{"formula": "Ta4Mn", "sg": "I4/m, #87", "xc": "BEEF-vdW", "density of electronic states g(E) within roughly 0.2 eV on either side of the Fermi level [states/eV per atom]": 0.854}
{"formula": "WPd3", "sg": "P63/mmc", "xc": "DFT-r2SCAN", "density of electronic states g(E) within roughly 0.2 eV on either side of the Fermi level [states/eV per atom]": 0.725}
{"formula": "Dy2CuAu", "sg": "Fm-3m, #225", "xc": "SCAN+rVV10", "density of electronic states g(E) within roughly 0.2 eV on either side of the Fermi level [states/eV per atom]": 4.105, "mean carrier speed at the Fermi energy [10⁵ m/s]": 0.899, "DOS spin polarization near EF [%]": -88.20, "largest local magnetic moment (spin contribution) [μ_B]": 4.698}
{"formula": "InGaSb2Se2Te4", "sg": "Pm", "xc": "BEEF-vdW", "density of electronic states g(E) within roughly 0.2 eV on either side of the Fermi level [states/eV per atom]": 0.141}